Simulation summary

We ran r²SCAN on ScVB4 (scandium vanadium boride) (space group P6/mmm, hexagonal) and found that its bulk modulus is 240 GPa.

When LaZnO (space group R-3m) is calculated with r²SCAN, the bulk modulus is 73 GPa.

We ran r²SCAN on ScGeSe3 (space group R-3, rhombohedral) and found that its bulk modulus is 23 GPa.

When In3MgON3 (space group Pmc2_1, orthorhombic) is calculated with r2SCAN+rVV10, the bulk modulus is 133 GPa.